First-principles data

[TASK] oxygen-vacancy–sulfur complex near the interface of an amorphous ZrO₂ film on amorphous Al₂O₃, 0.1 Å deep in a-Al₂O₃, measured from interface 1 (remark: one site in one model; the passivant doesn't stay bonded at the defect; includes a wider rearrangement of the stack; an unsure charge correction; the same calculation in HSE06 missed its lab check): transition level above valence band of amorphous ZrO2 (+6/+2) = 1.11 eV